Simulation summary

| Formula | Space group | Case | Method | Remark | Surface energy [J/m2] |
|---|---|---|---|---|---|
| Ag1 Hg1 Rb1 Se2 | No. 12 | (0 1 0) slab, film thickness 6.6 Å | SevenNet-0 (machine-learned potential) | - | 0.14 |
| FeCoNi2 | P-3m1 | (10-10) surface, 6.4 Å film | SevenNet-0 (machine-learned potential) | - | 1.89 |
| Ir2PdGa3 | P4/mmm | (110) surface, 4.1 Å film | DFT (r2SCAN) | - | 1.68 |
| Bi2 Hf1 P2 Ti3 | No. 156 | (11-20) slab, film thickness 7.3 Å | MACE-MPA-0 (machine-learned potential) | - | 1.32 |
| Ag2 In1 Zn1 | No. 139 | (1 0 0) slab, film thickness 8.3 Å | hybrid DFT (HSE06) | doubtful: it includes the strain energy of another functional's geometry | 0.76 |
| Ir1 Mg1 P1 | No. 14 | (0 1 0) slab, film thickness 5.2 Å | hybrid DFT (HSE06) | doubtful: it includes the strain energy of another functional's geometry | 1.52 |
| Ni1 Yb1 | No. 62 | (0 1 0) slab, film thickness 5.8 Å | HISS+SOC | doubtful: it includes the strain energy of another functional's geometry | 0.99 |
| LaPtGe3 | I4mm | (100) surface, 6.7 Å film | hybrid DFT (HSE06) | doubtful: it includes the strain energy of another functional's geometry | 0.87 |
| RhAl3 | P63/mmc | (0001) surface, 15.5 Å film | r2SCAN+rVV10 | doubtful: it includes the strain energy of another functional's geometry | 1.72 |
| Y3IrNi2Al3 | P-62m | (10-10) surface, 12.1 Å film | DFT (r2SCAN) | - | 1.56 |
| Ru7 Ta6 | No. 166 | (10-11) slab, film thickness 13.1 Å | DFT-PBEsol | - | 2.84 |
| Ba2 Ca1 Mo1 O6 | No. 12 | (0 1 0) slab, film thickness 5.9 Å | hybrid DFT (HSE06) | doubtful: it includes the strain energy of another functional's geometry | 0.87 |
| Mg1 Na1 Sb1 | No. 129 | (0 0 1) slab, film thickness 7.6 Å | DFT (LDA) | - | 0.30 |
| Co3CuAl4 | P2/m | (110) surface, 6.9 Å film | r2SCAN+rVV10 | - | 2.22 |
| N1 Nb1 Zr1 | No. 129 | (1 0 1) slab, film thickness 9.1 Å | hybrid DFT (HSE06) | doubtful: it includes the strain energy of another functional's geometry | 2.72 |
| Fe3 Hf4 Mn1 | No. 123 | (1 1 0) slab, film thickness 11.0 Å | DFT (r2SCAN) | doubtful | 2.02 |